First-principles data

Y2Bi4O9 in C222 was studied in DFT (r2SCAN), where its volume per atom equals 16 Å^3/atom.
Within DFT (PBE), CsPt2 in #65 is found to have a D_calc of 9.32 g/cc, a ΔE vs. competing phases of 126 meV/atom, a cohesive energy of 3.83 eV atom⁻¹ and an electronic density of states at the Fermi level N(EF) of 1.31 per eV per atom.
BaInGeH in #164 was studied in r²SCAN+rVV10, where its volume per atom equals 24 Å^3/atom.
BaSrTi2O6 (BST50) in #160 (ion: H, by: interstitial, directions: 3) was studied in r²SCAN (on a learned potential's structures, which DFT didn't relax again where its forces were small, with any size correction from that potential's own relaxations), where its 3D percolation barrier for interstitial H migration equals 0.34 eV.
Within DFT (r2SCAN), NaLi4H5 in #166 is found to have a formation energy from the elements of -0.4 eV atom⁻¹.
Tl2CdCl4 in #15 was studied in DD-r²SCANH with spin-orbit coupling, where its energy by which the lowest direct gap exceeds the band gap with the DD-r2SCANH functional equals 0.00 eV.
BaLaGa(010) in #63 was studied in DFT (PBE), where its γ_surf equals 0.2 J/m2.
Ruddlesden-Popper Sr2CoO4 was studied in DFT (r2SCAN), where its D_calc equals 5.55 g/cc, its ΔE vs. competing phases equals 16 meV/atom, its cohesive energy equals 5.11 eV atom⁻¹ and its electronic density of states at the Fermi level N(EF) equals 0.19 per eV per atom.
Within RPBE, ThRu3C(111) in #221 is found to have an energy of nitrogen adsorption with the revised Perdew–Burke–Ernzerhof (RPBE) functional of -1.17 eV.
Within DFT (r2SCAN), the (101) surface of BaHo2NiO5 in P4/mbm (no spin) is found to have a γ_surf of 1.4 J/m2.
Cs2SiSe3 in #12 was studied in DFT (r2SCAN), where its volume per atom equals 38 Å^3/atom.
Within DFT (PBE), the (001) facet of HfSiSe (hafnium silicon selenide) in #129 is found to have a γ_surf of 0.1 J/m2.
Within DFT (r2SCAN), MgGa3 in #221 is found to have a D_calc of 5.45 g/cc, a cohesive energy of 2.60 eV atom⁻¹ and an electronic density of states at the Fermi level N(EF) of 0.299 per eV per atom.
Within DFT (r2SCAN), DyIrSi3 in #107 is found to have a volume per atom of 17 Å^3/atom.
Si: silicon with 4 H added, structure cccc9d was studied in our DFT code (PBEsol), where its energy change from the start equals 0.26 eV.
SnS grown at 450 °C (anion share 1) with Li at a doping level of 10^19 cm⁻³ was studied in VASP (PBEsol with hybrid band edges), where its log10 of the hole concentration in cm⁻³ equals 19.22, its decimal logarithm of the compensation charge density in cm⁻³ equals 13.32, its log₁₀ solid solubility (cm⁻³) equals 19.88 and its supersaturation Δμ equals -0.241 eV.
Li2PbF6 in P-31m was studied in r²SCAN+rVV10, where its formation energy from the elements equals -2.6 eV atom⁻¹.
Hf2Ni in #140 was studied in DFT (r2SCAN), where its magnetic moment per atom equals 0.0 μB/atom.
LaRe4Al8 in #139 was studied in DFT (PBE), where its volume per atom equals 17 Å^3/atom.
Rb2NaAgH4 in I-4 was studied in DFT (r2SCAN), where its calculated direct gap Eg^dir equals 3.38 eV.
GaP grown at 1000 °C (anion share 0) with Be at a doping level of 10^18.95 cm⁻³ was studied in our DFT code (r²SCAN) (remark: in holes, at the solubility limit), where its common logarithm of the doping limit per cubic centimetre equals 19.62.
CsMgPt5Bi2 in #38 was studied in r²SCAN+rVV10, where its magnetic moment per atom equals 0.0 μB/atom.
HgSb2O6 in #162 was studied in hybrid DFT (HSE06), where its calculated band gap Eg equals 2.2 eV.
Within our DFT code (r²SCAN), ZnTe grown at 1000 °C (anion share 0) with P at a doping level of 10^19.3 cm⁻³ (remark: in holes, at the solubility limit) is found to have a common logarithm of the doping limit per cubic centimetre of 20.34.